First-principles data

According to PBEsol, Rb2AcYTe4 (P2/m) has a volume of 39.1 Å3/atom.